Simulation summary

Task: estimate the DFT-PBEsol result for a single copper adatom on two pseudomorphic layers of Rh on Cu(111) (remark: the same calculation in r2SCAN+rVV10 missed its lab check on metal adatoms; the adatom is partly embedded, or the surface buckles under it; probably depends on the cell's size; the added element's arrangement is assumed).
Answer: adsorption energy from the free atom (negative if bound) -4.048 eV